Simulation summary

Mg2Pd4In3 in No. 164, Au replacing Pd (14-fold site), 1 in 16
functional: r²SCAN+rVV10
ΔE_sub: 0.4 eV

MgCd3Te4 in Cm, Al substituting for Cd (site 2 of 3), 1 in 12
functional: r2SCAN
unit-cell parameter a: 16.98 Å
length of lattice vector b: 4.682 Å
length of lattice vector c: 7.944 Å
mean distance between the dopant and its 4 nearest neighbours: 2.707 Å
lattice volume change on a per-atom basis: -0.245 %

V2S3 in No. 2, Se replacing S (site 2 of 3), 1 in 18
functional: PBEsol
DOS near EF (about ±0.4 eV): 0.608 states/eV per atom
spin polarization near EF: 14.55 %
total spin moment ms of the cell: 5.959 μ_B
highest spin moment of any atom: 1.467 μ_B

Fe2Co2Pd in No. 139
functional: r2SCAN
second-order elastic constant C13: 158.6 GPa
second-order elastic constant C33: 242.7 GPa
second-order elastic constant C44: 129.2 GPa
highest spin moment of any atom: 2.916 μ_B
isotropic Poisson ratio (VRH): 0.297
longitudinal wave speed cL in a polycrystal: 5.765 km s⁻¹